DFT (PBE) predicts that an isolated sheet of Hf$_{3}$Se$_{5}$Te (uniaxial strain ε$_{xx}$ = +1.6%, x ∥ shortest lattice vector) has an electron affinity χ of 4.9 eV.
rSCAN predicts that a sheet of PtS2 has an electron affinity χ of 4.7 eV.